Calculated properties

Zn17BS18 [R3m, #160]
functional: r2SCAN-L
remark: doubtful: the moment doesn't fit the electron count, so bands are partly filled on this k-mesh
maximum spin magnetic moment on a single atom: 0.090 μB

GaYSe2(11-20) slab [R-3m, #166], 10.1 Å film
functional: DFT-r2SCAN
ionization potential: 4.0 eV

GeClBr [Pmn21], Sb substituting for Ge, 1 in 8
functional: HLE16
theoretical gap between the highest occupied and lowest unoccupied levels: 1.062 eV

PdPt4Ru(110) slab [P4/mmm, #123], 7.7 Å film
functional: DFT (LDA)
remark: doubtful: it includes the strain energy of another functional's geometry
surface energy γ: 2.6 J m-2

RbSbO2 [C2/c, #15]
functional: DFT-r2SCAN
theoretical E_gap: 2.6 eV

HfBi2FeO6 [P21/c, #14]
functional: DFT-PBEsol
lowest Γ-point phonon frequency excluding acoustic modes (imaginary reported as negative): 52.38 1/cm

BiSb5Se4S2Te3 [P1, #1]
functional: vdW-DF-C09
remark: doubtful: it includes the strain energy of another functional's geometry
E_mix (ref. Bi6Se4S2Te3 and Sb6Se4S2Te3, both P-1): -2.841 meV per atom

U2SiGeO8 [I-4, #82]
functional: PBEsol+SOC
net spin moment: 0.3 μB per atom

InZr3B [Pm-3m, #221], C on the B site, 25% C
functional: DFT-r2SCAN
density of states within about 0.4 eV of the Fermi energy: 0.511 states/eV per atom

cubic caesium cadmium chloride, neutral Cs vacancy, 40-atom cell, from the pure elements
functional: optB88-vdW
energy of formation: 6.8 eV

Nb6Si3S3Te2Se [P31m, #157]
functional: SCAN+rVV10
remark: doubtful: it includes the strain energy of another functional's geometry
E_mix (ref. Nb2SiSTe and Nb2SiSSe, both P3m1): 1.199 meV per atom

Sc4TeSe3 [Pmmm], neutral Sc vacancy (site 3 of 3), 32-atom cell, from the pure elements
functional: r2SCAN+SOC
remark: doubtful: it includes the strain energy of another functional's geometry
energy of formation: 0.1 eV

Hf3RhCo2Al3 [P31m], neutral Hf vacancy, 27-atom cell, from the pure elements
functional: DFT-HSE06
remark: doubtful: it includes the strain energy of another functional's geometry
energy of formation: 3.9 eV

Cd6Mg2TeSSe6 [P1, #1]
functional: AM05
electron effective mass m*: 0.11 m₀

MgTe (magnesium telluride) [Pmmn, #59], (010)-oriented surface, 21.0 Å film
functional: DFT-r2SCAN
E_vac − E_CBM: 3.0 eV

Rb2CaCl2I2 [I4/mmm], (100) surface, 5.3 Å film
functional: DFT-HSE06
mean nearest-neighbor separation: 3.001 Å
film thickness (nucleus to nucleus): 3.013 Å
minimum distance between any two atoms: 2.624 Å